{"compound": "YHo2Cs3Se6", "space_group": "C2/m, No. 12", "method": "PBEsol", "remark": "not the ground state", "mean interatomic distance between holmium and its 6 nearest neighbouring atoms [angstrom]": 2.861, "mean interatomic distance between yttrium and its 6 nearest neighbouring atoms [angstrom]": 2.864}